PBEsol on HSE06 geometries predicts that Si(Hf)-Al(Hf) in polar orthorhombic HfO2 (space group Pca2_1, No. 29) (charge 0, spin 1/2, about C1 symmetry, nucleus: Si with 4 O at 1.64 to 1.67 Å, part of the defect, 2.82 Å from the atom with the most spin) (remark: a lower, rearranged state exists; the electron may be partly the host's own; the isotropic part lacks core polarization) has a ²⁹Si a_iso of 3.96 MHz and an A_dip(²⁹Si) (A∥ = A_iso + 2A_dip) of -0.36 MHz.
PBEsol on r²SCAN+rVV10 geometries predicts that a shorted capacitor of polar (Pca21) Hf0.5Zr0.5O2 (001) between Mo(110) electrodes (8 cation planes thick, ordered alloy, bcc Mo strained to fit the film, abrupt single-domain model, polarization counted from cubic fluorite, with W in place of all the outermost cations and 1 O added for each outermost cation at its top interface, polarized toward the top interface) (remark: not checked against measurements) has a normal component of the electric field within the film (negative if directed against the polarisation) of -0.1 MV/cm.
transition-state theory on r²SCAN+rVV10 predicts that one NO molecule in carbon-doped oxide (SiCOH) with one CH3 per Si (amorphous Si22C22O33H66 model) (at one cell's bottleneck, centred 1.68 Å from the nearest atom of the undisturbed glass, closest contact O to H 2.50 Å) (remark: not checked against measurements; the glass is a bond-switching model; the search can miss sites where the gas takes an electron or reacts; what the saddle joins is unconfirmed; one of the path's saddles is unconfirmed, so the barrier may be too low; a lower path may be missing; the top is approximate, as no saddle converged; uncertain by an order of magnitude or more; a real film may be far more permeable) has a log10(P in mol/m/s/Pa) for the given cell, dilute-gas regime, 25 °C of -16.4, a log10(P in mol/m/s/Pa) for the given cell, dilute-gas regime, 200 °C of -15.9 and a log10(P in mol/m/s/Pa) for the given cell, dilute-gas regime, 400 °C of -15.5.
r²SCAN predicts that the 10 non-hydroxyl O atoms (those within 4 Å of the defect) at interstitial H (charge +1; as a hydroxyl; nearest metals Zn at 2.5 Å, Zn at 2.5 Å, Ga at 2.5 Å, In at 2.7 Å and In at 3.2 Å) in amorphous In-Ga-Zn-O (In:Ga:Zn = 2:1:2) (remark: not checked against measurements; a learned potential made the glass; without the cell's charged background, about 0.2 eV higher per unit of positive charge) has a mean initial-state chemical shift in O 1s binding energy with respect to the same sites in the defect-free host of 0.12 eV.